formula; space group; case; method; remark; result
RhAuCu14; Amm2; neutral Au-on-Cu antisite (site 1 of 7), 48-atom cell, from the pure elements; r²SCAN+SOC; doubtful: it includes the strain energy of another functional's geometry; energy of formation -0.08 eV
InZnAsSe; #160; (11-20) facet, t_film = 16.7 Å; HISS; -; theoretical min. direct gap 1.846 eV
AlCu2; #164; (10-10) facet, t_film = 10.7 Å; MS-B86bl; -; vacuum work function 4.38 eV
SnGe4; #12; neutral vacant Ge site (site 3 of 4), periodic cell with 30 atoms; DFT-r2SCAN; -; DOS near E_F (about ±0.4 eV) 0.221 states/eV per atom
Zn4RhZr5; #123; neutral vacant Zn site (8-fold site), periodic cell with 40 atoms; DFT-PBEsol; -; DOS near E_F (about ±0.4 eV) 0.657 states/eV per atom
MoWS3Se; #12; ultrathin sheet, layer count 1; DFT (LDA); -; electron effective mass 0.41 mₑ
Ti2CN; #156; -; r²SCAN+SOC; -; DOS near E_F (about ±0.4 eV) 0.303 states/eV per atom
InIr8; #139; (110) facet, t_film = 11.6 Å; DFT-HSE06; -; theoretical E_g 0.00 eV
SnPt2La5; #69; -; DFT-r2SCAN; -; "a-axis length 11.70 angstrom; lattice parameter b 11.70 angstrom; lattice parameter c 13.95 angstrom"
AgMgCl3; #162; (10-10) facet, t_film = 17.0 Å; DFT-r2SCAN; -; surface energy σ 0.25 J/m^2
Ga5AgCa6; #65; (010) facet, t_film = 15.3 Å; DFT (LDA); doubtful: the cells may differ in a second way, such as a distortion that only some of them made, so their differences needn't come from the stated change; DOS near E_F (about ±0.2 eV) 0.506 states/eV per atom
Al3InTe4; #186; Ga incorporated on the Al sublattice (site 2 of 3), substituted fraction x = 1/18; DFT (LDA); -; "theoretical largest gap near E_F 0.719 eV; theoretical E_LUMO − E_HOMO 0.719 eV"
Al3CuNi2; #123; Au incorporated on the Cu sublattice, substituted fraction x = 1/4; DFT-r2SCAN; -; energy of substitution 0.10 eV
A15 Mo3Ge; -; Zr incorporated on the Mo sublattice, substituted fraction x = 1/24; r²SCAN+SOC; -; energy of substitution -0.52 eV
Y2SrO4; #141; K incorporated on the Sr sublattice, substituted fraction x = 1/4; DFT (LDA); -; "net magnetic moment of the simulation cell (spin only) 0.976 μ_B; largest local magnetic moment (spin contribution) 0.095 μ_B"
Sc3Cu2Ga3; Cmcm; -; DFT-HSE06; -; DOS near E_F (about ±0.4 eV) 0.423 states/eV per atom